crystal, space group, case, method, remark, result
beta-Ga2O3, "C2/m, No. 12", "Pt_{Ga} defect, ground-state configuration in each charge state", r2SCAN, not checked against measurements, "relaxation volume of the defect with charge -1, electron chemical potential at the VBM 9.6 Å³; Ω_rel for q = -1 with E_F at the conduction-band minimum 2.3 Å³; strain derivative of the defect formation energy, dE_f/dε, for biaxial tension in the (001) plane, q = -1, E_F at the VBM -170 meV/%; formation energy change per unit tensile strain under [100] uniaxial stress, q = -1, E_F at the valence band maximum 6 meV/%"
HfO2, "Pca21, No. 29", "Ta_{Hf} defect, ground-state configuration in each charge state", HSE06, not checked against measurements, relaxation volume in charge state 0 -1.9 Å³
alpha-Al2O3, -, "Ta_{Al} defect, ground-state configuration in each charge state", HSE06, not checked against measurements, "relaxation volume of the defect with charge +2, electron chemical potential at the VBM 9.9 Å³; Ω_rel for q = +2 with E_F at the conduction-band minimum 26.3 Å³; strain derivative of the defect formation energy, dE_f/dε, for biaxial tension in the (001) plane, q = +2, E_F at the VBM -84 meV/%; formation energy change per unit tensile strain under [100] uniaxial stress, q = +2, E_F at the valence band maximum -29 meV/%"
3C-SiC, "F-43m, No. 216", "B_{C} defect, ground-state configuration in each charge state", r2SCAN, not checked against measurements, "relaxation volume in charge state 0 4.9 Å³; strain derivative of the formation energy in charge state 0 under tensile biaxial strain in the (001) plane -94 meV/%; dE_f/dε for uniaxial stress ∥ [110] (ε > 0 in tension, q = 0, min. over orientations) -74 meV/%; maximum ∂E_form/∂ε over orientations, uniaxial tension along [110] with lateral relaxation, charge state 0 -25 meV/%"
baddeleyite (ZrO2), -, "Tc_{Zr} defect, ground-state configuration in each charge state", DD-r²SCAN, not checked against measurements, "relaxation volume of the defect with charge +1, electron chemical potential at the VBM -7.3 Å³; Ω_rel for q = +1 with E_F at the conduction-band minimum -6.9 Å³"
β-Si3N4, P63/m, "interstitial Ir, in its lowest form at each charge", HSE06, not checked against measurements, relaxation volume in charge state 0 4.4 Å³
α-quartz SiO2, -, "Sc_{Si} defect, ground-state configuration in each charge state", HSE06, not checked against measurements, "relaxation volume of the defect with charge -1, electron chemical potential at the VBM 24.1 Å³; Ω_rel for q = -1 with E_F at the conduction-band minimum 7.2 Å³; strain derivative of the defect formation energy, dE_f/dε, for biaxial tension in the (001) plane, q = -1, E_F at the VBM -97 meV/%; minimum ∂E_form/∂ε over orientations, uniaxial tension along [100] with lateral relaxation, charge state -1, Fermi level at E_v -71 meV/%; maximum strain derivative of the defect formation energy over orientations, uniaxial tension along [100], charge state -1, Fermi level at the VBM 3 meV/%"
TiSi2, "Cmcm, No. 63", F_{Ti} defect, r2SCAN, a host atom left its site as it relaxed, "relaxation volume V_rel calculated with a supercell of 216 lattice sites 2.2 Å³; distance from the point-defect atom to the closest silicon atom 1.72 Å; Δr(F), displacement of the defect atom from the site centre 0.20 Å; Bader charge on the F point-defect atom -0.97 e"
Ni5Al3, "Cmmm, No. 65", "Cl_{Ni} defect, Ni 4e site, a < b", r2SCAN, -, "relaxation volume V_rel calculated with a supercell of 192 lattice sites 10.9 Å³; distance from the point-defect atom to the closest nickel atom 2.13 Å; Δr(Cl), displacement of the defect atom from the site centre 0.61 Å; Bader charge on the Cl point-defect atom -0.96 e"
HfSiO4, I41/amd, "B on Si's site next to a vacancy of O, in its lowest form at each charge", HSEsol, not checked against measurements, relaxation volume in charge state 0 -5.1 Å³
CaF2-type CoSi2, -, Pd_{Co} defect, PBEsol, not checked against measurements, Ω_rel 8.1 Å³; slope of the defect formation energy versus biaxial strain in the (001) plane (tensile positive) -77 meV/%; strain derivative of the defect formation energy under uniaxial tension along [100] -24 meV/%
Si, -, "vanadium interstitial defect, ground-state configuration in each charge state", HSE06, the spin is unsure, "relaxation volume in charge state 0 4.4 Å³; strain derivative of the formation energy in charge state 0 under tensile biaxial strain in the (001) plane -34 meV/%; slope of defect formation energy vs. axial tensile strain, uniaxial stress in the [110] direction, q = 0 -16 meV/%"
AlN, "F-43m, No. 216", "P on N's site at the intrinsic stacking fault on (111), q = 0", r²SCAN (VASP), -, relaxation volume Ω_rel in the bulk-like region distant from the fault 15.5 Å³
cubic Y2O3, "Ia-3, No. 206", "Ge_{i} defect, in the lowest-energy configuration along its migration path", r2SCAN, an unsure charge correction; not checked against measurements, "relaxation volume of the defect with charge +4, electron chemical potential at the VBM 22.9 Å³; Ω_rel for q = +4 with E_F at the conduction-band minimum 40.3 Å³"
zinc-blende Si0.5Ge0.5, "F-43m, No. 216", "Br_{i} defect, ordered alloy, at the energy minimum of the migration path", r2SCAN, a rival form or path lies close; not checked against measurements, "relaxation volume of the defect with charge +1, electron chemical potential at the VBM 28.8 Å³; Ω_rel for q = +1 with E_F at the conduction-band minimum 26.0 Å³"
Mo, -, "(Cu_{Mo}–V_{Mo}) defect complex, in the lowest-energy configuration along its migration path", RPBE, the same calculation in PBEsol missed its lab check, Ω_rel -8.3 Å³
NiAl, Pm-3m, Nb on Ni's site, r2SCAN, -, relaxation volume V_rel calculated with a supercell of 216 lattice sites 12.5 Å³; distance from the point-defect atom to the closest aluminum atom 2.60 Å; Bader charge on the Nb point-defect atom -1.20 e
Cu, "Fm-3m, No. 225", S_{i} defect, r2SCAN, -, relaxation volume V_rel calculated with a supercell of 216 lattice sites 24.9 Å³; distance from the point-defect atom to the closest copper atom 2.13 Å; Bader charge on the S point-defect atom -0.80 e
W5Si3, "I4/mcm, No. 140", "off-center O on Si's site, Si (4a) site", r2SCAN, -, "relaxation volume V_rel calculated with a supercell of 192 lattice sites 0.4 Å³; distance from the point-defect atom to the closest tungsten atom 2.00 Å; Δr(O), displacement of the defect atom from the site centre 1.16 Å; Bader charge on the O point-defect atom -1.22 e"
HfZrO4, Pc, "interstitial H, an ordered alloy, in its lowest form at each charge", HSE06, not checked against measurements, "relaxation volume of the defect with charge -1, electron chemical potential at the VBM 2.8 Å³; Ω_rel for q = -1 with E_F at the conduction-band minimum 1.1 Å³; strain derivative of the defect formation energy, dE_f/dε, for biaxial tension in the (001) plane, q = -1, E_F at the VBM -19 meV/%; formation energy change per unit tensile strain under [100] uniaxial stress, q = -1, E_F at the valence band maximum 44 meV/%"
IrAl, Pm-3m, "O trapped at a vacancy of Al, O next to 4 Al and 1 Ir, one Ir atom moved from its own site to a site of Al", r2SCAN, "the real crystal is probably full of vacancies, unlike this ideal one; rough, from a coarse k-mesh", Ω_rel 0.2 Å³
diamond (C), -, "F_{i} defect, in the lowest-energy configuration along its migration path", HSE06, the same calculation in r2SCAN missed its lab check, "relaxation volume of the defect with charge +1, electron chemical potential at the VBM 10.1 Å³; Ω_rel for q = +1 with E_F at the conduction-band minimum 11.0 Å³"
GaP, -, "(Si_{Ga}–V_{P}) defect complex, ground-state configuration in each charge state", DD-r²SCAN, not checked against measurements, "relaxation volume in charge state 0 -14.4 Å³; minimum dE_f/dε over defect orientations for biaxial tensile strain in the (001) plane, charge state 0 40 meV/%; biaxial strain coefficient of the defect formation energy ((001) plane, tensile positive), highest value over all orientations, charge state 0 202 meV/%; dE_f/dε for uniaxial stress ∥ [110] (ε > 0 in tension, q = 0, min. over orientations) -16 meV/%; maximum ∂E_form/∂ε over orientations, uniaxial tension along [110] with lateral relaxation, charge state 0 176 meV/%"
hexagonal La2O3, -, "Ga_{i} defect, in the lowest-energy configuration along its migration path", HSE06, a rival form or path lies close; not checked against measurements, "relaxation volume of the defect with charge +1, electron chemical potential at the VBM 18.6 Å³; Ω_rel for q = +1 with E_F at the conduction-band minimum 19.5 Å³"
Rh, "Fm-3m, No. 225", "rhodium vacancy hopping, self-diffusion", r2SCAN, -, "defect-induced volume change upon relaxation, lowest-energy state -4.9 Å³; saddle-point relaxation volume -1.9 Å³"
CoSi, P213, Pd on Co's site, r2SCAN, -, relaxation volume V_rel calculated with a supercell of 216 lattice sites 6.5 Å³; distance from the point-defect atom to the closest silicon atom 2.39 Å; Bader charge on the Pd point-defect atom -0.95 e
Ir, "Fm-3m, No. 225", Li_{Ir} defect, r2SCAN, -, relaxation volume V_rel calculated with a supercell of 216 lattice sites -2.8 Å³; distance from the point-defect atom to the closest iridium atom 2.70 Å; Bader charge on the Li point-defect atom 0.85 e
ZrSiO4, "I41/amd, No. 141", "(V_{Zr}–H_{i}) defect complex, ground-state configuration in each charge state", HSE06, not checked against measurements, "relaxation volume of the defect with charge -1, electron chemical potential at the VBM 5.3 Å³; Ω_rel for q = -1 with E_F at the conduction-band minimum 0.9 Å³; strain derivative of the defect formation energy, dE_f/dε, for biaxial tension in the (001) plane, q = -1, E_F at the VBM -36 meV/%; minimum ∂E_form/∂ε over orientations, uniaxial tension along [100] with lateral relaxation, charge state -1, Fermi level at E_v -76 meV/%; maximum strain derivative of the defect formation energy over orientations, uniaxial tension along [100], charge state -1, Fermi level at the VBM 41 meV/%"
cassiterite (SnO2), -, "Ti_{Sn} defect, ground-state configuration in each charge state", r2SCAN, not checked against measurements, "relaxation volume in charge state 0 -4.9 Å³; strain derivative of the formation energy in charge state 0 under tensile biaxial strain in the (001) plane 51 meV/%; slope of defect formation energy vs. axial tensile strain, uniaxial stress in the [100] direction, q = 0 10 meV/%"
CaF2, Fm-3m, "vacancy of Ca next to a vacancy of F, in its lowest form at each charge", HSE06, not checked against measurements, relaxation volume in charge state 0 5.9 Å³
rutile GeO2, P42/mnm, "N on O's site next to interstitial H, in its lowest form at each charge", HSE06, not checked against measurements, "relaxation volume of the defect with charge +1, electron chemical potential at the VBM 5.1 Å³; Ω_rel for q = +1 with E_F at the conduction-band minimum 13.6 Å³"
wurtzite BeO, "P63mc, No. 186", "F_{i} defect, in the lowest-energy configuration along its migration path", r2SCAN, a rival form or path lies close; not checked against measurements, "relaxation volume of the defect with charge -1, electron chemical potential at the VBM 13.4 Å³; Ω_rel for q = -1 with E_F at the conduction-band minimum 5.5 Å³"